GGA-PBE gives TaNb₅C₆ [#174] a mean density of states in a window of roughly ±0.4 eV centred on EF of 0.537 states/eV per atom.

Experiment gives unstrained AlN (P63mc) a density of 3.255 g/cm³ (ceramic, 98-99.8% purity). r²SCAN predicts that rock-salt AlN ((110) biaxial strain, ε = -1.5%) has a volumetric mass density of 4.222 g/cc, an average nearest-neighbor distance of 1.992 Å, a shortest N nearest-neighbour distance of 1.992 Å, a d_max from N to its first coordination shell of 2.012 Å and a strain perpendicular to the (110) plane of 0.416 %.

GGA-PBE gives Cd₄MnSe₅ [#160] (at 2 gigapascals) a mean density of states in a window of roughly ±0.2 eV centred on EF of 0.008 states/eV per atom and a maximum local spin moment of 4.141 Bohr magnetons.

GGA-PBEsol gives Pt₂PdNiSi₄ [#6] ((001) biaxial strain, ε = +2%) a mean density of states in a window of roughly ±0.2 eV centred on EF of 0.244 states/eV per atom, a strain energy per atom of 9.250 meV/atom and a mean in-plane normal stress in the tension-positive convention of 5.206 GPa.

SevenNet-l3i5 (machine-learned potential) gives NaBiZr₂O₆ [#25] a lowest optical phonon frequency at Γ (imaginary shown as negative) of -51.69 cm⁻¹.

HSE gives Zn₄S₃O [#156] ((0001) biaxial strain, ε = +2%) a computed lowest direct bandgap of 2.227 eV.

SevenNet-0 (machine-learned potential) predicts that L21 MnNi₂Al ([001] axis strained uniaxially by +3%) has a cell volume per atom of 12.1 Å3/atom.

GFN1-xTB (tight binding) gives Ge₁₁Si [#8] a cell volume per atom of 24.2 Å3/atom.